Computed values

Crystal & Space group & System & Method & Result \\
\hline
monoclinic Si2COS & Cc, #9 & (010) slab, slab thickness = 9.3 Å & PBEsol & ⟨d_NN⟩ 1.767 Å; film thickness measured between the outermost atomic centers 8.665 Å; min. internuclear distance 1.606 Å \\
trigonal AgIn & P3m1, #156 & (11-20) slab, slab thickness = 4.7 Å & PBEsol & ⟨d_NN⟩ 2.769 Å; film thickness measured between the outermost atomic centers 3.373 Å; min. internuclear distance 2.686 Å \\
monoclinic TaNbO5 & P2_1/m, #11 & (010) slab, slab thickness = 9.6 Å & PBE & ⟨d_NN⟩ 1.876 Å; film thickness measured between the outermost atomic centers 8.677 Å; min. internuclear distance 1.780 Å \\
trigonal ZrV2CN2 & P3m1, #156 & (11-20) slab, slab thickness = 6.1 Å & PBEsol & ⟨d_NN⟩ 1.948 Å; film thickness measured between the outermost atomic centers 4.696 Å; min. internuclear distance 1.881 Å \\
ilmenite-type ZnSnO3 & R-3, #148 & (0001) slab, slab thickness = 9.4 Å & PBEsol & ⟨d_NN⟩ 1.974 Å; film thickness measured between the outermost atomic centers 7.244 Å; min. internuclear distance 1.884 Å \\
Sc3InN4 & P21/m & (010) surface, 6.5 Å film & PBE & ⟨d_NN⟩ 2.098 Å; film thickness measured between the outermost atomic centers 4.879 Å; min. internuclear distance 2.054 Å \\
orthorhombic Ba3P4 & Fdd2, #43 & (010) slab, slab thickness = 18.3 Å & r2SCAN & ⟨d_NN⟩ 2.650 Å; film thickness measured between the outermost atomic centers 16.71 Å; min. internuclear distance 2.220 Å \\
PdSn & - & film, in (100) orientation,, about 9 Å thick, with silicon in place of the outermost tin & PBE & ⟨d_NN⟩ 2.575 Å; vertical height h between the lowest and highest atoms 7.514 Å; d_NN between a substituted site and the rest of the film 2.443 Å \\
orthorhombic CrGeTe2 & Pnnm, #58 & (100) slab, slab thickness = 6.8 Å & PBE & ⟨d_NN⟩ 2.739 Å; film thickness measured between the outermost atomic centers 6.333 Å; min. internuclear distance 2.724 Å \\
monoclinic IrCo2Ni & P2_1/m, #11 & (100) slab, slab thickness = 10.3 Å & PBE & ⟨d_NN⟩ 2.439 Å; film thickness measured between the outermost atomic centers 8.844 Å; min. internuclear distance 2.328 Å \\
tetragonal YInN2 & P4/nmm, #129 & (100) slab, slab thickness = 8.6 Å & PBE & ⟨d_NN⟩ 2.286 Å; film thickness measured between the outermost atomic centers 6.687 Å; min. internuclear distance 2.252 Å \\
tetragonal Mg2SO & P4/mmm, #123 & (110) slab, slab thickness = 14.6 Å & PBE & ⟨d_NN⟩ 2.208 Å; film thickness measured between the outermost atomic centers 13.52 Å; min. internuclear distance 1.985 Å \\